Calculated properties

Formula; System; Functional; Remark; ¹⁷O C_Q [MHz]; EFG asymmetry parameter η
amorphous InGaZnO4 (cooled at 3 K/ps); O atom (bonded to 2 In and 1 Zn at 1.94 to 2.10 Å) (the lower in coupling of 2 such), defect-free, quenched sample 3; r2SCAN; "such values missed their lab check; a learned potential made the glass"; 4.67; 0.60